First-principles data

When a thin (010)-oriented layer of CaInBr<sub>3</sub> (about 14 Å thick, with Ag for the outermost In) is calculated with PBEsol, the average distance from each atom to its closest neighbor is 2.790 angstrom, the thickness excluding van der Waals radii is 11.12 angstrom and the distance from a substituted site to the nearest host atom in the film is 2.617 angstrom. We ran r2SCAN on Ti<sub>5</sub>ZnSb<sub>2</sub>(101) surface in I4/mcm (9.2 Å film) and found that its average distance from each atom to its closest neighbor is 2.692 angstrom, its extent of the slab's atomic coordinates along the surface normal is 7.856 angstrom and its closest atom–atom distance is 2.543 angstrom. When Au<sub>2</sub>Ag<sub>3</sub>Zn<sub>6</sub>(100) surface in C2/m (6.2 Å film) is calculated with r2SCAN, the average distance from each atom to its closest neighbor is 2.589 angstrom, the extent of the slab's atomic coordinates along the surface normal is 4.509 angstrom and the closest atom–atom distance is 2.538 angstrom. When V<sub>2</sub>Pd<sub>5</sub>(001) surface in C2/c (10.4 Å film) is calculated with PBEsol, the average distance from each atom to its closest neighbor is 2.525 angstrom, the extent of the slab's atomic coordinates along the surface normal is 9.591 angstrom and the closest atom–atom distance is 2.405 angstrom. When YCu<sub>2</sub>Zn(100) surface in Pnma (3.4 Å film) is calculated with r2SCAN, the average distance from each atom to its closest neighbor is 2.519 angstrom, the extent of the slab's atomic coordinates along the surface normal is 3.109 angstrom and the closest atom–atom distance is 2.368 angstrom. We ran PBEsol on the (010) surface of NaTmS2O8 in P21/m (10.3 Å film) and found that its average distance from each atom to its closest neighbor is 1.619 angstrom, its extent of the slab's atomic coordinates along the surface normal is 9.442 angstrom and its closest atom–atom distance is 1.447 angstrom. We ran r2SCAN on AgCu<sub>2</sub>GaS<sub>4</sub>(110) surface in Pmn2<sub>1</sub> (9.7 Å film) and found that its average distance from each atom to its closest neighbor is 2.253 angstrom, its extent of the slab's atomic coordinates along the surface normal is 9.277 angstrom and its closest atom–atom distance is 2.172 angstrom. When CaRuBN(100) surface in P4/nmm (3.6 Å film) is calculated with r2SCAN, the average distance from each atom to its closest neighbor is 1.780 angstrom, the extent of the slab's atomic coordinates along the surface normal is 1.783 angstrom and the closest atom–atom distance is 1.367 angstrom. When Hf<sub>3</sub>RhAu<sub>2</sub>Al<sub>3</sub>(10-10) surface in P-62m (17.3 Å film) is calculated with r2SCAN, the average distance from each atom to its closest neighbor is 2.609 angstrom, the extent of the slab's atomic coordinates along the surface normal is 15.82 angstrom and the closest atom–atom distance is 2.496 angstrom. We ran PBEsol on a thin (100)-oriented layer of Y<sub>8</sub>Ag<sub>2</sub>Ga (about 8 Å thick (on the ordered crystal's own axes), with Cd for the outermost Ag) and found that its average distance from each atom to its closest neighbor is 2.988 angstrom, its thickness excluding van der Waals radii is 6.541 angstrom and its distance from a substituted site to the nearest host atom in the film is 2.945 angstrom. We ran HSE06 on CsOsNO<sub>3</sub>(010) surface in Pnma (10.9 Å film) and found that its average distance from each atom to its closest neighbor is 1.939 angstrom, its extent of the slab's atomic coordinates along the surface normal is 10.21 angstrom and its closest atom–atom distance is 1.665 angstrom. We ran PBEsol on the (11-20) surface of Eu2PI in R-3m (4.3 Å film) and found that its average distance from each atom to its closest neighbor is 2.852 angstrom, its extent of the slab's atomic coordinates along the surface normal is 2.817 angstrom and its closest atom–atom distance is 2.738 angstrom.